Calculated properties

compound; symmetry; method; remark; result
Ag1 Ba4 Cu1 O6; Cmcm, No. 63; DFT-r2SCAN; -; "% change in a per 1% change in cell volume 0.19; relative change in lattice constant b (%) for a volume expansion of 1% 0.38; linear strain along c (%) per 1% increase in volume 0.44"
perovskite strontium tantalum oxynitride; -; DFT-r2SCAN; In frozen waves, with the same functional and other k-points, the mode nearest to the one at 62i cm⁻¹ lies at 44i, so that frequency is doubtful; "% change in a per 1% change in cell volume 0.39; linear strain along c (%) per 1% increase in volume 0.21"
Sc6RhTe2; P-62m; DFT-r2SCAN; In frozen waves, with the same functional and other k-points, the mode nearest to the one at 32 cm⁻¹ lies at 27i, so that frequency is doubtful; "% change in a per 1% change in cell volume 0.30; linear strain along c (%) per 1% increase in volume 0.39"
Cu2 La1 O2 Te2 Y1; P4mm, No. 99; DFT-r2SCAN; -; "% change in a per 1% change in cell volume 0.24; linear strain along c (%) per 1% increase in volume 0.52"
WO3; P4/nmm; DFT-r2SCAN; -; "% change in a per 1% change in cell volume 0.16; linear strain along c (%) per 1% increase in volume 0.67"
O6 Pd1 Pt2 Zn1; Cmmm, No. 65; DFT-r2SCAN; -; "% change in a per 1% change in cell volume 0.36; relative change in lattice constant b (%) for a volume expansion of 1% 0.30; linear strain along c (%) per 1% increase in volume 0.34"
Ca1 Lu2 O4; Pnma, No. 62; DFT-r2SCAN; -; "% change in a per 1% change in cell volume 0.52; relative change in lattice constant b (%) for a volume expansion of 1% 0.18; linear strain along c (%) per 1% increase in volume 0.31"
Ga1 Pd1 Y1; Pnma, No. 62; DFT-r2SCAN; -; "% change in a per 1% change in cell volume 0.47; relative change in lattice constant b (%) for a volume expansion of 1% 0.26; linear strain along c (%) per 1% increase in volume 0.27"
Fe3 Sc2 Si1; P6_3/mmc, No. 194; DFT-r2SCAN; -; "% change in a per 1% change in cell volume 0.32; linear strain along c (%) per 1% increase in volume 0.36"
tetragonal aluminum sulfide; -; DFT-r2SCAN; -; "% change in a per 1% change in cell volume 0.34; linear strain along c (%) per 1% increase in volume 0.33"
As2 Ir2 Sr1; I4/mmm, No. 139; DFT-r2SCAN; -; "% change in a per 1% change in cell volume 0.18; linear strain along c (%) per 1% increase in volume 0.64"
As1 O7 Sc3; C222_1, No. 20; DFT-r2SCAN; -; "% change in a per 1% change in cell volume 0.50; relative change in lattice constant b (%) for a volume expansion of 1% 0.30; linear strain along c (%) per 1% increase in volume 0.21"
As1 Ba2 Mg1 P1; Cmc2_1, No. 36; r2SCAN+rVV10; -; "% change in a per 1% change in cell volume 0.28; relative change in lattice constant b (%) for a volume expansion of 1% 0.39; linear strain along c (%) per 1% increase in volume 0.33"
Al3 Cs2 F12 Na1; R-3m, No. 166; DFT-r2SCAN; -; "% change in a per 1% change in cell volume 0.22; linear strain along c (%) per 1% increase in volume 0.56"
ScMn6Ge6; P6/mmm; DFT-r2SCAN; -; "% change in a per 1% change in cell volume 0.35; linear strain along c (%) per 1% increase in volume 0.30"
zirconium tritelluride (ZrTe3); P2_1/m, No. 11; r2SCAN+rVV10; -; "% change in a per 1% change in cell volume 0.20; relative change in lattice constant b (%) for a volume expansion of 1% 0.26; linear strain along c (%) per 1% increase in volume 0.51"